Calculated properties

| Compound | System | Theory | Remark | Result |
|---|---|---|---|---|
| hydroxylated (001) surface of anatase TiO2 with 4.7 terminal OH groups per nm² | surface O atom (bonded to H and Ti, and to C of the adsorbate; donating an H bond to O; 0.3 Å above the adsorbate-free surface's top heavy atom) beside intact adsorbed butanal, adsorption density 0.78 nm⁻² | PBEsol ΔSCF on r²SCAN+rVV10 geometries | the real surface's full reconstruction is left out; at best metastable, as a reacted form is lower; a bond of the surface opens | O 1s binding energy (referenced to the vacuum level of the adsorbate-free surface, calibrated to one measured line) 538.94 eV; O 1s core-level shift with respect to the substrate line 3.25 eV |
| amorphous InGaZnO4 surface at a coverage of 6.9 OH per nm² | Ti atom (in C4H13N2OTi; bonded to O and 2 N, and to 2 O of the surface) of the adsorbed product of the step O-Ti(NMe2)3* + H2O → O-Ti(NMe2)2(OH)* + HNMe2 (earlier: Ti(NMe2)4 binds at O-H and loses NMe2 as HNMe2), adsorption density 0.86 nm⁻² | r²SCAN+rVV10 | one small patch, and a learned potential made the glass; the surface is metastable, as it has a lower form; the product may have lower forms | Ti–O bond length 1.85 Å; smallest bond length d(Ti–N) 1.88 Å; Ti-N bond length (max) 2.19 Å; min. Ti-O bond length (to surface) 1.93 Å; distance from Ti to the farthest surface O atom bonded to it 1.99 Å; z coordinate relative to the highest non-hydrogen atom of the slab without adsorbate 0.6 Å |